DFT results

## NaSr<sub>3</sub>RuO<sub>6</sub> (space group R-3c)
HSE06 with independent particles, at long wavelengths results
long-wave birefringence by independent particles on HSE06's bands: 0.006
long-wave refractive index by independent particles on HSE06's bands: 2.06